formula & space group & case & theory & remark & result \\
\hline
ordered MoSe1.6Te0.4 & - & neutral tellurium vacancy (site 2 of 2) in a sheet, supercell size: 30 atoms & r²SCAN & doubtful & E_vac − E_CBM 4.46 eV \\
rhombohedral Zn3CdMg3O7 & R3m & neutral magnesium vacancy (site 1 of 3), supercell size: 42 atoms & DSH & - & theoretical maximum gap around the Fermi energy 1.259 eV; theoretical HOMO-LUMO gap 0.732 eV; total spin moment ms of the cell 2 Bohr magnetons; maximum local spin moment 0.774 Bohr magnetons \\
trigonal Al3In3P2As4 & P3m1 & neutral arsenic on the indium site (site 2 of 3), 48-atom cell, chemical potentials of the pure elements & LDA & doubtful: it includes the strain energy of another functional's geometry & defect formation enthalpy ΔHf 1.63 eV \\
orthorhombic Ni5V3 & Pbam & - & r²SCAN & - & unit-cell parameter a 5.111 angstrom; b lattice parameter 10.21 angstrom; cell length c 3.452 angstrom \\
cubic Co7Ti4Ge6 & Im-3m & substitutional antimony on the germanium site, with 16.7% antimony & r²SCAN & - & electronic density of states near the Fermi level (within about 0.4 eV) 0.862 states/eV per atom \\
trigonal InCuAgAu(11-20) & P3m1 & 6.0 Å thick & r²SCAN & - & work function φ 4.48 eV \\
ScGa11Ge6O30 & P1 & - & r²SCAN & - & formation energy per atom -2.03 eV per atom \\
Sr2Ag3In6 & P-62m & - & PET-MAD-S 1.6 (machine-learned potential) & - & C44 19.49 GPa; ν (Hill average) 0.324; longitudinal acoustic velocity (polycrystalline average) 3.349 km s⁻¹; transverse elastic wave velocity in the polycrystal 1.710 km s⁻¹; Debye temperature ΘD from the average sound velocity 191.9 K \\
Y3Al3In2N8 & P2/m & - & mBEEF & - & formation energy per atom -0.97 eV per atom \\
Mg6ZnO7 & I4/mmm & - & MACE-MPA-0 (machine-learned potential) & - & C44 124.7 GPa; ν (Hill average) 0.220 \\
monoclinic Al5InTe3Se3 & Cm & - & MS1 & doubtful: it includes the strain energy of another functional's geometry & formation energy per atom -0.58 eV per atom \\
hexagonal TlBr2I & P63/mmc & - & HSE12s & - & theoretical maximum gap around the Fermi energy 2.579 eV; theoretical HOMO-LUMO gap 2.579 eV \\
tetragonal beryllium hydride(110) & I-42d & 13.9 Å thick & GGA-PBEsol & - & E_vac − E_CBM 3.90 eV \\
tetragonal ZnAcPO(100) & P4/nmm & 6.1 Å thick & HISS & - & theoretical direct gap Eg,dir 1.662 eV \\
tetragonal BiNbZr2 & P4/mmm & - & HSE & - & electronic density of states near the Fermi level (within about 0.2 eV) 0.452 states/eV per atom; Fermi-surface average of vF 5.387 10⁵ m/s \\
YPt2Al3 & P-3m1 & - & optB86b-vdW & doubtful & electronic density of states near the Fermi level (within about 0.4 eV) 0.388 states/eV per atom \\